Calculations on a F_O-Nb_Hf pair in monoclinic hafnium(IV) oxide (space group P21/c) (charge -1, spin 1/2, on the O site with 3 Hf at a mean 2.08 Å, about C1 symmetry) with DD-PBE0 on HSE06 geometries (remark: this charge is never the stable one) yield a net spin on all the F atoms of 0.02 electrons, a net spin on all the Hf atoms of -0.11 electrons, a net spin on all the Nb atoms of 0.95 electrons and a net spin on all the O atoms of 0.14 electrons.
With DD-PBE0 on HSE06 geometries, we obtain for a F_O-N_O pair in Si2N2O (disilicon dinitride oxide) (space group Cmc21) (charge +1, spin 1/2, about Cs symmetry) a net spin on all the F atoms of 0.00 electrons, a net spin on all the N atoms of 0.98 electrons, a net spin on all the O atoms of 0.01 electrons and a net spin on all the Si atoms of 0.01 electrons.
Calculations on a F_N-Fe_Ga pair in GaN (gallium mononitride) (charge +1, spin 2, about Cs symmetry) with DD-PBE0 on HSE06 geometries yield a net spin on all the F atoms of 0.00 electrons, a net spin on all the Fe atoms of 3.60 electrons, a net spin on all the Ga atoms of 0.07 electrons and a net spin on all the N atoms of 0.34 electrons.
With r²SCAN on HSE06 geometries, we obtain for a F_O-Hf_Y pair in cubic yttrium sesquioxide (charge -2, spin 1, on the Y site with 6 O at a mean 2.28 Å, about C1 symmetry) a net spin on all the F atoms of 0.03 electrons, a net spin on all the Hf atoms of 0.12 electrons, a net spin on all the O atoms of 0.72 electrons and a net spin on all the Y atoms of 1.14 electrons.
Calculations on a F_O-H_i pair in MgO (magnesium monoxide) (charge +1, spin 1/2, about C3v symmetry) with r²SCAN on HSE06 geometries (remark: this charge is never the stable one) yield a net spin on all the F atoms of 0.05 electrons, a net spin on all the H atoms of 0.50 electrons, a net spin on all the Mg atoms of 0.03 electrons and a net spin on all the O atoms of 0.42 electrons.
Calculations on a F_O-Si_Hf pair in ordered Hf0.5Zr0.5O2 (space group Pc) (polar orthorhombic phase, Hf and Zr in alternate (001) planes, charge 0, spin 1/2, on the O site with 2 Hf and 1 Zr at a mean 2.11 Å, about C1 symmetry) with PBEsol on HSE06 geometries (remark: this charge is never the stable one) yield a net spin on all the F atoms of 0.04 electrons, a net spin on all the Hf atoms of 0.03 electrons, a net spin on all the O atoms of 0.32 electrons, a net spin on all the Si atoms of 0.55 electrons and a net spin on all the Zr atoms of 0.06 electrons.
With DD-PBE0 on HSE06 geometries, we obtain for a Zr_Si-F_i pair in low quartz (silicon(IV) oxide) (charge 0, spin 1/2, about C1 symmetry) a net spin on all the F atoms of 0.18 electrons, a net spin on all the O atoms of 0.84 electrons, a net spin on all the Si atoms of -0.01 electrons and a net spin on all the Zr atoms of -0.01 electrons.